Simulation summary

Within RPBE//r²SCAN+rVV10, the etch step CH3F(g) → CH3 (on 1 O) + F (on 1 W) (CH3F breaking its C-F bond) on clean monoclinic WO<sub>3</sub>(001) surface (surface area of 1.08 nm² per cell) (remark: not checked against measurements) is found to have an activation barrier (from the adsorbed state) of 1.95 eV, a transition-state energy (relative to the separated reactants) of 1.96 eV and a reverse barrier of 1.74 eV. Within HSE06 ΔSCF on r²SCAN+rVV10 geometries, a Cl atom (bonded to Zn of the surface; accepting an H bond from O) of reacted SiCl4 (split into Cl3Si (on O) and Cl (on Zn)) on ZnO(0001) (wurtzite, hydroxylated, 5.6 bridging OH/nm²) (0.92 nm⁻² coverage) (remark: its lab check passed, but had no case like this; the slab has an unscreened polarization field; the slab's own field lowers the top's lines by roughly 0.2 eV against the substrate's; other products may be lower) is found to have a core-level Cl 2p3/2 binding energy (from the vacuum level of the adsorbate-free surface, calibrated to one measured line) of 201.21 eV. single Zn adatom on a free-standing pristine 1H-WS<sub>2</sub> monolayer (saddle-point geometry for through-sheet diffusion) was studied in r²SCAN+rVV10, where its distance from the sheet's mid-plane equals 0.43 Å, its Bader charge of Zn equals 0.57 e, its Hirshfeld moment of Zn equals 0.00 μB, its net spin moment equals 0 μB, its shortest Zn-S distance equals 2.17 Å and its shortest Zn-W distance equals 2.42 Å. Within harmonic transition-state theory on rev-vdW-DF2, MoOCl<sub>4</sub>* → MoCl<sub>4</sub>* + O* on Mo(110) already carrying 5.3 × 10¹⁴ H adatoms/cm² (in-plane cell area 1.12 nm²) (remark: this method missed its lab check on clean surfaces' barriers; the saddle has no imaginary mode on a rigid slab; may be too fast, as any rise to the separated fragments isn't counted) is found to have a log10 of the reaction probability per collision from the gas (300 °C, if the layer doesn't block it) of 0.0. The reaction Y-O + H2O → Y-OH + H-O of one molecule with one Y-O bond in amorphous Y2Si2O7 (at one 2.32 Å bond picked for a low transition state, with the attacked Y bonded to 8 O, and the leaving O to 1 Si and 2 Y at angles of 100° and 163° to the bond) was studied in r²SCAN+rVV10 (remark: this method missed its lab check on reaction energies; a learned potential made the glass; other bonds change too; the search is unsure in glasses with a metal; the attacked bond doesn't fully break), where its free energy of reaction (each gas at 1 bar, 25 °C) equals -0.93 eV, its free energy of reaction (each gas at 1 bar, 400 °C) equals -0.32 eV and its free energy of reaction (each gas at 1 bar, 900 °C) equals 0.46 eV. Within HSE06 on r²SCAN geometries, an O atom (bonded to 2 In and 2 Zn; 2.91 Å from the defect) at an O vacancy holding one H (charge -1; as H on metal; the missing O was bonded to 3 In; nearest metals In at 1.5 Å, In at 2.2 Å, Ga at 2.5 Å, In at 2.7 Å and In at 3.5 Å) in a-In–Ga–Zn–O with cation ratio In:Ga:Zn = 3:1:2 (remark: such values missed their lab check; a learned potential made the glass; it may ionize in a larger cell; metals trap two of the electrons, and in HSE06 such forms are almost never as stable as charge +1; includes a lasting rearrangement of the glass) is found to have a quadrupole coupling C_Q of ¹⁷O of -2.24 MHz. Within r²SCAN+rVV10, the Re_Mo-V_Se defect pair in a free-standing 2H-MoSe<sub>2</sub> monolayer (remark: a lower bound, as the guest's own compounds aren't counted; not checked against measurements) is found to have a formation energy when neutral (Mo-rich, with Re from hcp Re) of 2.98 eV and a formation energy when neutral (Se-rich, with Re from hcp Re) of 1.95 eV. the reaction Mo((CH3)3CN)(NH3)* → Mo(NH3)* + (CH3)3CN* on Mo/N-terminated β-Mo2N(001) was studied in harmonic transition-state theory on optB88-vdW//rev-vdW-DF2 (remark: the same calculation in rev-vdW-DF2 missed its lab check on barriers; the program warned about an electronic state; the barrier may be too low, as DFT didn't follow the whole path), where its log10 of the forward rate constant in s⁻¹ (200 °C) equals 3.9, its log10 of the forward rate constant in s⁻¹ (300 °C) equals 5.6, its log10 of the forward rate constant in s⁻¹ (400 °C) equals 6.9 and its log10 of the backward rate constant in s⁻¹ (300 °C, per site at unit coverages) equals 6.0. the gas-phase EI fragmentation InCl<sub>2</sub>(NC<sub>4</sub>H<sub>8</sub>) + e⁻ → [NC<sub>4</sub>H<sub>8</sub>]⁺ (rearrangement ion) + InCl<sub>2</sub> + 2e⁻ (ligand: pyrrolidino) was studied in B2GP-PLYP-D3(BJ)//ωB97X-D3(BJ) (remark: not checked against measurements), where its thermochemical threshold energy at 0 K equals 7.56 eV. A W interstitial in monoclinic Ga<sub>2</sub>O<sub>3</sub> was studied in HSE06 (remark: a lower state may be missing; this method missed its lab check on levels), where its emission width at 300 K (hole capture at charge +4) equals 0.69 eV. Within r²SCAN ΔSCF on r²SCAN+rVV10 geometries, an O atom (in O2; bonded to O, and to 2 Hf of the surface; O-O 1.40 Å, O-surface Hf 2.19 to 2.30 Å) of reacted O3 (split into O2 (on Hf) and O (on Hf and O)) on clean monoclinic HfO<sub>2</sub>(001) surface (0.95 nm⁻² coverage) (remark: not checked against measurements; the surface is metastable, as it has a lower form; other products may be lower; less sure, as electrons probably drifted into a level that the hole pulls down) is found to have a core-level O 1s binding-energy shift (relative to O bonded to O in gaseous O3) of -3.43 eV and a final-state (screening) part of the O 1s shift (relative to O bonded to O in gaseous O3) of -3.12 eV. the surface step CHCHCHCHCHO* + O* → CHCHCCHCHO* + OH* on the (0001) face of ruthenium was studied in harmonic transition-state theory on r²SCAN+rVV10//rev-vdW-DF2 (remark: the same calculation in rev-vdW-DF2 missed its lab check on barriers), where its log10 of the forward rate constant in s⁻¹ (200 °C, per site at unit coverages) equals -2.4, its log10 of the forward rate constant in s⁻¹ (300 °C, per site at unit coverages) equals 0.3, its log10 of the forward rate constant in s⁻¹ (400 °C, per site at unit coverages) equals 2.3 and its log10 of the backward rate constant in s⁻¹ (300 °C, per site at unit coverages) equals 3.5. Within r²SCAN+rVV10, the tetragonal (P42/nmc) phase of ZrO<sub>2</sub> with cation-site Sc on 12.5% of cation sites and anion-site F on 6.25% of anion sites (σ = 0, single SQS configuration, Zr<sub>28</sub>Sc<sub>4</sub>O<sub>60</sub>F<sub>4</sub>) is found to have an effective coordination number of Sc of 6.4, a mean bond length of Sc of 2.133 Å, an effective coordination number of Zr of 6.6, a mean bond length of Zr of 2.148 Å, an effective coordination number of O of 3.3 and a mean bond length of O of 2.144 Å. Within r²SCAN+rVV10//rev-vdW-DF2, an adsorption layer of NO on the (10-11) facet of hexagonal MoSi<sub>2</sub> with silicon termination (in-plane cell area 1.07 nm²) (remark: not checked against measurements; at best metastable in rev-vdW-DF2; may be too high, as it was run without spin) is found to have a mean adsorption energy per adsorbate (negative if bound) (0.9 per nm²) of -2.62 eV. A free-standing 0.8 nm diameter [110] nanowire of NbAs (I41md) (14 atoms per repeat, as Nb7As7) was studied in r2SCAN (remark: not checked against measurements; partly reconstructed from the ideal cut), where its excess energy over the bulk crystal (0 K) equals 0.776 eV/atom and its excess energy per nominal surface area (0 K) equals 1.41 J/m². Within PBEsol on r²SCAN geometries, silver interstitial in amorphous SiO<sub>2</sub> (Fermi level at the middle of the band gap) (remark: not checked against measurements; a learned potential made the glass) is found to have a most stable charge state of 1 e. The H–vacancy complex (H<sub>i</sub>–V<sub>O</sub>) in rutile SnO<sub>2</sub> (#136) (lowest-energy configuration for each charge state) was studied in HSE06 (remark: the pair may not be bound; not checked against measurements), where its lowest principal value of the elastic dipole (positive if it expands the crystal) (charge +3, Fermi level at the valence band top) equals -0.8 eV, its middle principal value of the elastic dipole (positive if it expands the crystal) (charge +3, Fermi level at the valence band top) equals 8.4 eV and its highest principal value of the elastic dipole (positive if it expands the crystal) (charge +3, Fermi level at the valence band top) equals 11.3 eV. Within r²SCAN+rVV10, 3-atom bismuth cluster on the (110) surface of tungsten (not reacted with the substrate) (remark: this method missed its lab check) is found to have an energy of the heaped or upright form less the flat-lying form of 3.47 eV. Within r²SCAN+rVV10, t-phase ZrO<sub>2</sub> (space group P42/nmc) with 6.25 cation% Al and 6.25 cation% Ta (σ = 0, single SQS configuration, Zr<sub>28</sub>Al<sub>2</sub>Ta<sub>2</sub>O<sub>64</sub>) (remark: not checked against measurements) is found to have a shortest edge of the pseudocubic cell of 5.055 Å, a middle edge of the pseudocubic cell of 5.063 Å and a longest edge of the pseudocubic cell of 5.239 Å. Within B2GP-PLYP-D3(BJ)//ωB97X-D3(BJ), the gas-phase dissociative electron attachment e⁻ + MoO2(OMe) → MoO2 + OCH3⁻ (remark: not checked against measurements) is found to have a thermochemical threshold energy at 0 K of 3.04 eV. Within HSE06 on r²SCAN geometries, an O atom (bonded to 3 In and 1 Ga; 3.01 Å from the defect) at interstitial H (charge +1; as a hydroxyl; nearest metals Ga at 2.4 Å, In at 2.6 Å, In at 2.6 Å, In at 2.9 Å and In at 3.2 Å) in amorphous In-Ga-O with In:Ga = 1:1 (remark: such values missed their lab check; a learned potential made the glass) is found to have a quadrupole coupling C_Q of ¹⁷O of -2.77 MHz. Within transition-state theory on r²SCAN+rVV10, an isolated Mo adatom on Ta(110) whose top layer contains Mg at a fraction of 1/4 (remark: not checked against measurements; the search for paths was incomplete; the adatom is metastable, as it's lower once it enters or rearranges the surface; a saddle lies slightly off the traced path; the added element's arrangement is assumed) is found to have a rate per path of hopping in the easiest direction (25 °C) of 1.3e-13 s⁻¹, a rate per path of hopping in the easiest direction (100 °C) of 2e-08 s⁻¹, a rate per path of hopping in the easiest direction (250 °C) of 0.016 s⁻¹ and a rate per path of hopping in the easiest direction (400 °C) of 31 s⁻¹. Within harmonic transition-state theory on r²SCAN+rVV10//rev-vdW-DF2, the reaction Cu(CH3CH(CH2)CH3)* + H* → Cu* + CH3CH(CH3)CH3* on Al-terminated θ-CuAl2(001) (remark: the same calculation in rev-vdW-DF2 missed its lab check on barriers; the surface itself rearranges) is found to have a log10 of the backward rate constant in s⁻¹ (300 °C, per site at unit coverages) of 3.3. Within r²SCAN-D4//rev-vdW-DF2, solid Zn2(C6H14NO)2(Et)2 (C6H14NO has SMILES CC([O-])CCN(C)C) (molecular solid, space group: P-1, formula units per primitive cell: 2) (remark: the same calculation in rev-vdW-DF2 missed its lab check on differences between like compounds; melting and decomposition are ignored; this method overstates metal-organics' vapor pressures, on average over tenfold; the volume may be wrong, to judge by measurements) is found to have a log10 of the vapor pressure in Pa (25 °C) of -3.0, a log10 of the vapor pressure in Pa (125 °C) of 2.3, a log10 of the vapor pressure in Pa (175 °C) of 4.0, a log10 of the vapor pressure in Pa (225 °C) of 5.4 and a sublimation temperature at a vapor pressure of 1 Torr of 393 K.